Simulation summary

Compound	Space group	System	Method	Remark	Result
reaction H₃PO₄ + Zr(OH)₃(OHf(OH)₃) → P(O)(OH)₂(OHf(OH)₃) + Zr(OH)₄ in water	-	1 M undissociated species in pure water, implicit solvent only	r2SCAN-D4/SMD//B3LYP-D4	checked against only a few measurements	G(products) − G(reactants) at 25 °C -18.8 kJ/mol
process H₂O₂ + Si(GeH₃)₂(SiH₃)(SiH₂OH) → H₂O + Si(GeH₃)₂(SiH₃)(OSiH₂OH) in the aqueous phase	-	1 M undissociated species in pure water, implicit solvent only	DLPNO-CCSD(T)/CBS//B3LYP-D4 plus ωB97M-V/SMD solvation	checked against only a few measurements	G(products) − G(reactants) at 25 °C -509.9 kJ/mol
clean Ru(0001) surface	-	Br atom (bonded to H, and to Ru of the surface) of intact adsorbed HBr, coverage 0.99 × 10¹⁴ cm⁻²	RPBE ΔSCF on r2SCAN+rVV10 geometries	not checked against measurements; at best metastable, as a reacted form is lower	Br 3d5/2 BE shift (after adding the work function of the surface without adsorbates, reference: Br attached to H in HBr vapor) -1.89 eV
atomic O adsorbed on Al/Ni-terminated NiAl(110)	-	-	rev-vdW-DF2	-	net Bader charge of the adsorbate -1.53 e; adsorption-induced work function shift Δφ for a surface area of 0.94 nm² per adsorbate 0.07 eV; ω_max of the adsorbate (harmonic) 509 cm⁻¹
the gas-phase ion-pair formation e⁻ + EtC≡CEt → CH3CHCCCH2CH3⁺ + H⁻ + e⁻	-	parent molecule: 3-hexyne	r2SCAN-D4//ωB97X-D3(BJ)	not checked against measurements	thermodynamic threshold (T = 0 K) 9.83 eV
clean (100) surface of TiN	-	reaction Ru(EtCp)2 → C14H17Ru* + H* (by C-H scission, on the surface's metal atoms; Ru(EtCp)2 = bis(ethylcyclopentadienyl)ruthenium) at a full inhibitor layer of butylamine (bound by BuNH2 → C4H10N* + ½ H2; 5.6 per nm²), 1.78 nm² supercell	r2SCAN+rVV10	not checked against measurements; other bonds change too	reaction energy from the separated reactants to the adsorbed products 1.89 eV
nitrogen substituting for oxygen in amorphous indium gallium zinc oxide (In:Ga:Zn = 2:1:3)	-	oxygen position formerly bound to one gallium (1.78 Å) and two zinc atoms (1.88, 1.97 Å)	r2SCAN	a learned potential made the glass; not checked against measurements, and a related check on crystals missed; the RPA puts such levels lower in energy; one site in one model	E_CBM - E(+1/-1) 0.14 eV
O dangling bond (backed by one Si) near the interface of SiO2 on Si0.75Ge0.25(001) strained to Si	-	5.3 Å into the amorphous SiO2 from interface 1, total charge 0, reaction: O-H + H′2 → O-H′ + HH′	r2SCAN+rVV10 + transition-state theory with a kT/h prefactor	one path at one site in one model; the products have a lower arrangement; the same calculation in HSE06 missed its lab check	log10(k_rev/s⁻¹) with zero-point energy correction at 125 °C -22.1; log10(k_rev/s⁻¹) with zero-point energy correction at 400 °C -7.6
Ge(100)-(2×1):H with one H bonded to each Ge of every dimer	-	band of the bend of GeH bonded to three Ge (4 modes per cell) at the reacting site before the step Ge-H* + HfCl4 → Ge-HfCl3* + HCl, cell area 1.3 nm²	r2SCAN+rVV10	-	intensity-weighted harmonic frequency ΣI_iω_i/ΣI_i 556 cm⁻¹; vibrational wavenumber in the harmonic approximation with hydrogen exchanged for deuterium 397 cm⁻¹
Si(100)-(2×1):Cl with one Cl per dimer atom	-	etch step (*O)(*Si)(*SiCl)SiCl + HCl(g) → (*O)(*SiCl)SiCl2 + *SiH (HCl breaking the Si-Si back bond; O inserted in one of its back bonds), 1.18 nm² surface cell	RPBE//r2SCAN+rVV10	r2SCAN+rVV10 missed its lab check on barriers; a lower path may exist	reaction barrier measured from the adsorbed initial state 2.33 eV; barrier height relative to the separated reactants 2.39 eV; energy barrier for the reverse reaction 2.16 eV; overall energy barrier (largest rise from any state to a later one) 2.39 eV
isolated neutral Br–Rh atom pair	-	lowest state found, E(AB) − E(A) − E(B)	scalar-relativistic r2SCAN	not checked against measurements; the basis may hold a barely bound electron too tightly	potential energy of interaction with the atoms 0.35 Å apart 6476.8 eV; potential energy of interaction with the atoms 0.4 Å apart 4567.1 eV
monoclinic HfO₂	P2₁/c	point defect Ru_{Hf}, charge -1, spin 1/2, about C1 symmetry, nucleus: O with 3 Hf at 2.13 to 2.23 Å and 1 Ru at 2.23 Å, 2.23 Å from the atom with the most spin	r2SCAN on HSE06 geometries	in a test radical the isotropic part was over 25% off the all-electron value	isotropic ¹⁷O hyperfine constant A_iso -8.51 MHz; anisotropic part b of the ¹⁷O hyperfine interaction (A∥ = a_iso + 2b) -2.60 MHz
CHNH₂* → CNH₂* + H* on Co(0001)	-	-	harmonic transition-state theory on r2SCAN+rVV10//rev-vdW-DF2	the same calculation in rev-vdW-DF2 missed its lab check on barriers; the program warned about an electronic state	log10 kf(200 °C) in s⁻¹ 12.1; log10 kf(300 °C) in s⁻¹ 12.4; log10 kf(400 °C) in s⁻¹ 12.7; log10 of the reverse rate constant in s⁻¹ at 300 °C, per site at unit coverages 6.7
5-atom copper cluster on the (111) surface of iridium	-	most stable three-dimensional or standing geometry	r2SCAN+rVV10	-	shortest Cu-Cu distance in the cluster 2.33 Å; minimum distance to surface Ir atoms 2.48 Å; Bader net charge on the supported cluster (positive = electron-deficient) 0.75 e; sum of the Hirshfeld spin moments of the cluster atoms 0.0 Bohr magnetons; adhesion energy from a single-point free-cluster reference at the supported geometry (positive if bound) 10.16 eV
gas-phase dissociation BCl2(OMe) → BCl2 + OCH3	-	-	CCSD(T)//ωB97X-D3(BJ)	not checked against measurements	bond strength (BDE, 0 K) 5.86 eV
Σ43 (335)[1-10] symmetric tilt grain boundary in rock-salt ZrN	-	-	r2SCAN	not checked against measurements	interfacial work of separation 2.89 J/m2
HfO₄Zr	Pc	V_{O}-V_{O} pair, polar orthorhombic phase, Hf and Zr in alternate (001) planes, charge -1, spin 1/2, on the O site with 2 Hf and 2 Zr at a mean 2.19 Å and the O site with 2 Hf and 2 Zr at a mean 2.19 Å, about C1 symmetry, nucleus: Zr with 6 O at 2.07 to 2.24 Å, 3.4 Å from the atom with the most spin	HSE06	this charge is never the stable one	Voronoi atomic spin population ρ 0.059 electrons; Ns↑ − Ns↓ in the atom's PAW sphere 0.001 electrons; d contribution to the site's PAW-sphere spin magnetisation 0.034 electrons
β-Si3N4(0001) with 6.0 OH and 6.0 NH per nm²	-	reaction O-H* + Ru(cymene)(chd) → O-Ru(chd)(cymene·H)* (Ru(cymene)(chd) = (1,3-cyclohexadiene)(p-cymene)ruthenium), 1.50 nm² cell	rev-vdW-DF2//r2SCAN+rVV10	r2SCAN+rVV10 missed its lab check on barriers; a lower path may exist; the saddle may be that of another motion; the slab has a lower form	energy barrier with respect to the adsorbed state 1.55 eV; TS energy relative to separated reactants 0.83 eV
perovskite CaTiO3 with 1 Ga for Ti and 1 Nb for Ti in 8 formula units	-	lowest arrangement found, stress-free, space group P1, pseudocubic axes a ≤ b ≤ c, single domain at 0 K and fixed strain	r2SCAN+rVV10 with PBEsol's Born charges and ε∞	this method missed its lab check; functionals disagree on how polar it is; the cell is polar, so this may be a frozen ferroelectric's response; r2SCAN+rVV10 overestimates undoped CaTiO3's permittivity	smallest eigenvalue of the static dielectric tensor 104; principal static dielectric constant ε2 (ε1 ≤ ε2 ≤ ε3) 126; highest principal value of the static permittivity tensor 352
CHOH(a) → HCO(a) + H(a) on the (110) face of CsCl-prototype RuSi terminated by both Ru and Si	-	-	harmonic transition-state theory on rev-vdW-DF2	this method missed its lab check on barriers	log10 kf(200 °C) in s⁻¹ 8.9; log10 kf(300 °C) in s⁻¹ 9.6; log10 kf(400 °C) in s⁻¹ 10.1; log10 of the reverse rate constant in s⁻¹ at 300 °C, per site at unit coverages 7.0
KNbO₃ in its perovskite form	-	epitaxial (001) film, -3% in-plane biaxial strain, P4mm symmetry, axes apc ≤ bpc	r2SCAN+rVV10	not checked against measurements	cell length a 3.887 Å; b-axis lattice constant 3.887 Å; unit-cell dimension c 4.190 Å; volume per formula unit 63.30 Å³; average inter-octahedral bond angle at the shared anions 170.3 degrees
monoclinic ZrO2	P21/c	Al on Zr's site next to interstitial H, charge -2, C1 symmetry, local vibrational mode: the 3rd highest of 3	PBEsol at r2SCAN's lattice	-	harmonic vibrational frequency (72-site supercell, single k-point) 935 cm⁻¹
H2 adsorbed on Si-terminated tetragonal MoSi2(112) precovered with 3.2 CH per nm²	-	surface cell area 1.24 nm²	optB88-vdW//rev-vdW-DF2	the same calculation in rev-vdW-DF2 missed its lab check on clean surfaces	ΔE_ads (negative for stable adsorption) -0.10 eV; shift in adsorption energy vs. the clean surface (positive if weaker) -0.02 eV
*CH₃CH₂CHC → *CH₃CHCHC + *H on C54-TiSi₂(111) (Si-terminated)	-	-	RPBE//rev-vdW-DF2	not checked against measurements	ΔE of reaction with adsorbates at infinite separation 0.53 eV
antipolar o-Hf₀.₅Zr₀.₅O₂ (Pbca) with 6.25% La cation substitution compensated by 1.56% vacancies on the O sublattice	-	stress-free, Hf₁₅Zr₁₅La₂O₆₃ SQS supercell, one configuration	r2SCAN+rVV10	not checked against measurements	relative energy with respect to the ferroelectric Pca2_1 phase -9.6 meV per formula unit
a-Ga-Zn-O (cation ratio Ga:Zn = 1:1)	-	O atom (neighbours Ga at 1.89 Å (which has 5 O), Ga at 1.89 Å (4 O), Ga at 2.00 Å (4 O); 3.71 Å from the defect) at an O vacancy holding two H (charge 0; as two H on metals; the missing O was bonded to 2 Ga and 1 Zn; nearest metals Ga at 1.8 Å, Zn at 1.9 Å, Ga at 2.2 Å, Zn at 3.2 Å and Ga at 3.2 Å)	HSE06 ΔSCF on r2SCAN geometries	not checked against measurements; a learned potential made the glass	ΔEB(O 1s) with respect to the pristine-film O average 0.21 eV
silicon-doped ZrO₂ in the polar Pca2_1 phase, Si on 3.12% of cation sites	-	stress-free, Zr₃₁SiO₆₄ SQS supercell, one configuration	r2SCAN	not checked against measurements	bulk modulus K (VRH) 191 GPa; G_VRH 94 GPa
amorphous In-Ga-Zn oxide (In:Ga:Zn = 2:3:1)	-	O atom (neighbours Ga at 1.93 Å (which has 3 O), Zn at 1.97 Å (4 O), Ga at 2.05 Å (5 O), In at 2.25 Å (5 O); 2.41 Å from the defect) at an O vacancy holding one H (charge 0; as H on metal; the missing O was bonded to 1 In and 2 Ga; nearest metals Ga at 1.8 Å, Ga at 1.9 Å, In at 2.2 Å, Ga at 3.5 Å and Ga at 3.8 Å)	HSE06 on r2SCAN geometries	not checked against measurements; a learned potential made the glass; this form is never the stable one in HSE06	contact hyperfine parameter for O-17 -50.1 MHz; principal ¹⁷O HFCC (smallest in magnitude) -42.2 MHz; ¹⁷O hyperfine coupling Ayy (intermediate-magnitude principal value) -42.3 MHz; largest-magnitude ¹⁷O A-tensor principal component -65.9 MHz
amorphous SiO₂ with 4.1×10¹⁴ OH/cm²	-	HfCl4 adsorbed on a full inhibitor layer of CF3COOH (bound by CF3COOH + OH* → C2O2F3* + H2O; 3.4 per nm²), less one molecule per cell,, 1.45 nm² supercell	rev-vdW-DF2//r2SCAN+rVV10	not checked against measurements; one patch of a glass that a learned potential made; the slab has a lower form	adsorption energy of the intact molecule, negative when bound -0.62 eV
hexagonal GaN	-	Fᵢ-Li_{Ga} pair, charge-state-specific ground-state geometry	HSE06	not checked against measurements	ΔV_rel (q = -2, EF = EV) 10.5 Å³; V_rel (q = -2, EF = CBM) -1.7 Å³; slope of defect formation energy vs. (001) biaxial tensile strain, charge state -2, Fermi level at VBM -107 meV/%; minimum ∂E_form/∂ε over orientations, uniaxial tension along [100] with lateral relaxation, charge state -2, Fermi level at Ev -49 meV/%; maximum strain derivative of the defect formation energy over orientations, uniaxial tension along [100], charge state -2, Fermi level at the VBM -30 meV/%
amorphous InGaZnO4 (cooled at 270 K/ps)	-	In atom (bonded to 6 O; to 5 O without the defect; 2.48 Å from the defect) at interstitial H (charge -1; as a hydroxyl; nearest metals Zn at 2.3 Å, In at 2.5 Å, In at 2.6 Å, In at 2.7 Å and In at 2.9 Å)	r2SCAN	not checked against measurements; a learned potential made the glass; metals trap two of the electrons, and in HSE06 such forms are almost never as stable as charge +1; without the cell's charged background, about 0.2 eV higher per unit of positive charge; with the core hole its sign may differ	initial-state ΔBE(In 1s) vs. the In mean in the defect-free film 0.15 eV; initial-state chemical shift of the In 1s XPS binding energy from the same atom's defect-free value -0.39 eV
Au	Fm-3m	free-standing (110) slab, 1.75 nm thick,, thickness 12 ML, temperature 300 K, current direction [001]	PBEsol on rescaled r2SCAN geometries	not checked against measurements	G_ball/W 16.7 G₀/nm; Sharvin conductance per unit area 0.747 ×10¹⁵ S/m²; specific ballistic conductance (G/A) divided by its bulk value 0.846; conductivity relative to bulk at the same constant relaxation time 0.703